First-principles data

* FeCoNi in Imm2, (010) facet, 8.8 Å film: DFT (PBE) work function Φ 4.22 eV
* yttrium monosulfide, slab cut parallel to the (001) plane, about 11 Å thick: DFT (PBEsol) work function Φ 2.46 eV
* ordered BiSbS1.5Te1.5, Hf(Sb) (site 1 of 2) in a sheet, 1 in 4: hybrid DFT (HSE06) (remark: doubtful) work function Φ 4.48 eV
* NiTi2, slab cut parallel to the (111) plane, about 10 Å thick, with W for the outermost Ti: SCAN work function Φ 4.79 eV